Simulation summary

reaction AlH3(N(CH3)3)* → AlH3* + N(CH3)3* on Al-terminated RuAl(100) precovered with 3.1 (Cp) per nm², in-plane cell area 1.61 nm²; r2SCAN+rVV10//rev-vdW-DF2 (remark: the same calculation in rev-vdW-DF2 missed its lab check on clean surfaces' barriers; no saddle, and the path may rise further); maximum energy along the proposed reaction path, relative to the adsorbed reactant: 0.97 eV; E_max of the proposed path vs. gas-phase reactant: -0.41 eV
detachment of the acac ligand from Al(C2H5)2(acac)* on Ni2Al3(10-11) (Al-terminated), acac: acetylacetonate; optB88-vdW//rev-vdW-DF2 (remark: the same calculation in rev-vdW-DF2 missed its lab check; no saddle was found on the path); maximum energy along the proposed reaction path, relative to the adsorbed reactant: 1.11 eV; E_max of the proposed path vs. gas-phase reactant: -1.81 eV
reaction Al(C2H5)(Cp)* → Al(C2H5)* + (Cp)* on Al-terminated D023-ZrAl3(110); r2SCAN+rVV10//rev-vdW-DF2 (remark: the same calculation in rev-vdW-DF2 missed its lab check; no saddle, as the path falls straight to the products; the top lies below the separated reactants or products); maximum energy along the proposed reaction path, relative to the adsorbed reactant: -0.10 eV
Ru(CH2CHCHCH2)(CO)3* dissociation into Ru(CO)3* and CH2CHCHCH2* on Ru(0001) with 7.5 preadsorbed NH per nm², in-plane cell area 1.59 nm²; r2SCAN+rVV10//rev-vdW-DF2 (remark: the same calculation in rev-vdW-DF2 missed its lab check on clean surfaces' barriers; a ligand is bound by another atom than usual; the layer has a lower arrangement that the search missed; no saddle, and the path may rise further); maximum energy along the proposed reaction path, relative to the adsorbed reactant: 1.28 eV